Sc2Co3Sn (P63/mmc) by r2SCAN meta-GGA → absorption of a small sphere in water (400 to 700 nm) 16 μm²/μm³, absorption of a small sphere in water (700 to 1350 nm) 4.2 μm²/μm³
Au3InY2 (Fmmm) by r2SCAN meta-GGA → absorption of a small sphere in water (400 to 700 nm) 24 μm²/μm³, absorption of a small sphere in water (700 to 1350 nm) 6.8 μm²/μm³
Pd2RhTe4 (C2/m) by r2SCAN meta-GGA → absorption of a small sphere in water (400 to 700 nm) 21 μm²/μm³, absorption of a small sphere in water (700 to 1350 nm) 4.5 μm²/μm³
CaNiSn2 (P2_1/m) by r2SCAN meta-GGA → absorption of a small sphere in water (400 to 700 nm) 17 μm²/μm³, absorption of a small sphere in water (700 to 1350 nm) 8.8 μm²/μm³
AgSrZn11 (C2/m) by r2SCAN meta-GGA → absorption of a small sphere in water (400 to 700 nm) 10 μm²/μm³, absorption of a small sphere in water (700 to 1350 nm) 2.7 μm²/μm³
RhSc3Si3 (C2/m) by r2SCAN meta-GGA → absorption of a small sphere in water (400 to 700 nm) 14 μm²/μm³, absorption of a small sphere in water (700 to 1350 nm) 7.1 μm²/μm³
CuGe2Ni3 (Imma) by r2SCAN meta-GGA → absorption of a small sphere in water (400 to 700 nm) 20 μm²/μm³, absorption of a small sphere in water (700 to 1350 nm) 6.8 μm²/μm³
AsPt4Sb3 (P-6m2) by r2SCAN meta-GGA → absorption of a small sphere in water (400 to 700 nm) 20 μm²/μm³, absorption of a small sphere in water (700 to 1350 nm) 3.2 μm²/μm³
rhombohedral Sb (R-3m) by r2SCAN+rVV10 → absorption of a small sphere in water (400 to 700 nm) 6.7 μm²/μm³, absorption of a small sphere in water (700 to 1350 nm) 2.2 μm²/μm³
Y3Ag (P4/mmm) by r2SCAN meta-GGA → absorption of a small sphere in water (400 to 700 nm) 25 μm²/μm³, absorption of a small sphere in water (700 to 1350 nm) 7.2 μm²/μm³
Au4BaMgZn2 (R-3m) by r2SCAN meta-GGA → absorption of a small sphere in water (400 to 700 nm) 17 μm²/μm³, absorption of a small sphere in water (700 to 1350 nm) 2.8 μm²/μm³
Nb2SiV3 (P6_3/mmc) by r2SCAN meta-GGA → absorption of a small sphere in water (400 to 700 nm) 11 μm²/μm³, absorption of a small sphere in water (700 to 1350 nm) 3.7 μm²/μm³
Au2InMg (Pmmn) by r2SCAN meta-GGA → absorption of a small sphere in water (400 to 700 nm) 9.8 μm²/μm³, absorption of a small sphere in water (700 to 1350 nm) 2.8 μm²/μm³
CrNi6Rh (P-6m2) by r2SCAN meta-GGA → absorption of a small sphere in water (400 to 700 nm) 14 μm²/μm³, absorption of a small sphere in water (700 to 1350 nm) 3.2 μm²/μm³
rocksalt LuTe (Fm-3m) by r2SCAN+rVV10 → absorption of a small sphere in water (400 to 700 nm) 35 μm²/μm³, absorption of a small sphere in water (700 to 1350 nm) 11 μm²/μm³
Zr3SbN (Cmcm) by r2SCAN meta-GGA → absorption of a small sphere in water (400 to 700 nm) 18 μm²/μm³, absorption of a small sphere in water (700 to 1350 nm) 4.8 μm²/μm³